## step CH3CH2I* → CH2CH2I* + H* on hfac-precovered Rh(111) (1.3 hfac/nm²), 1.57 nm² cell, hfac: hexafluoroacetylacetonate
r2SCAN+rVV10//rev-vdW-DF2 results
remark: not checked against measurements; an adsorbed state may be short-lived; the slab's lower magnetic state isn't used
ΔE_rxn (species adsorbed separately): 0.09 eV